Calculated properties

At the rev-vdW-DF2 level, Al3B5N8 (space group P-6m2) shows a cell volume per atom of 11.3 Å³ per atom.
According to r2SCAN meta-GGA, Ti2TaNbCo4Al4 (space group Cm) (+3% biaxial strain in the (001) plane) has an a-axis length of 6.034 Å, a b-axis length of 8.763 Å, a lattice constant c of 6.616 Å, a density of 6.954 g cm⁻³, a mean nearest-neighbour distance of 2.482 Å and a shortest Ta–neighbor distance in the first coordination shell of 2.588 Å.
At the MACE-MPA-0 (machine-learned potential) level, WPt6Sn (space group P4/mmm) shows a G_Hill of 52.36 GPa, a VRH Young's modulus of 145.2 GPa, a C11 of 305.0 GPa, a C12 of 179.7 GPa, a C13 of 174.8 GPa and a C33 of 254.5 GPa.
At the DFT-LDA level, Sr2CoVO6 (space group Fm-3m) (remark: without LO-TO splitting) shows a highest phonon wavenumber at q = 0 (without LO–TO splitting) of 810 cm⁻¹.
At the RPA@r2SCAN level, NiO2 (nickel(IV) oxide) (space group Fm-3m) shows an E_f of -0.24 eV/atom.
At the PET-OMAD-S (machine-learned potential) level, Ag2CdSiSeTe3 (space group Cm) (Cm-type order, 50% pairs of dissimilar atoms) shows a cell volume per atom of 29.2 Å³ per atom.
At the DFT (PBEsol) level, Sr2CaNAs (space group Imma) (remark: doubtful: the gap is so narrow that the bands may be inverted) shows a m_e* of 0.12 m0.
According to HSE06+D3(BJ), Sn2TeSe6 (space group P-31m) (remark: doubtful: it includes the strain energy of another functional's geometry) has an E_f of -0.27 eV/atom.
According to HSE06+D3, rhombohedral diantimony tritelluride (shear strain of +2.4% between the [11-20] and [1-100] directions) has a calculated energy band gap of 0.31 eV. As measured, unstrained Sb2Te3 (R-3m) has a band gap of 0.3 eV (300 K).
At the DFT (PBEsol) level, ordered NbCoSi0.25Ge0.75 (space group P-43m) shows a m_e* of 0.23 m0.
According to DFT (PBEsol), Lu3C2 (space group P-3m1) (in the Sc3C2 lattice) has a bulk modulus of 108 GPa.
At the PET-OMAD-S (machine-learned potential) level, Lu2Ni2O7 (space group Fd-3m) shows a bulk modulus of 262 GPa.
According to r2SCAN meta-GGA, CaSn2Bi2 (space group R-3m) (-2% (10-10) biaxial strain) has an a-axis length of 4.563 Å, a lattice constant c of 26.86 Å, a density of 7.278 g cm⁻³, a mean nearest-neighbour distance of 3.067 Å, a shortest Bi–neighbor distance in the first coordination shell of 3.022 Å and a first-shell Bi bond distance (max.) of 3.266 Å.
At the BEEF-vdW level, MnFe2PdNi2 (space group Pmmm) (at 4.5 GPa) shows a total magnetic moment per atom of 0.00 Bohr magnetons per atom.
At the rVV10 level, CS2 (carbon bisulfide) (space group R-3c) shows a cell volume per atom of 25.2 Å³ per atom.
According to r2SCAN+D3(BJ), TaMo3Se8 (space group P-6m2) (+1.6% (0001) biaxial strain) has an a-axis length of 3.396 Å, a lattice constant c of 25.73 Å, a density of 7.112 g cm⁻³, a mean nearest-neighbour distance of 2.555 Å, a shortest Ta–neighbor distance in the first coordination shell of 2.581 Å and a first-shell Ta bond distance (max.) of 2.581 Å.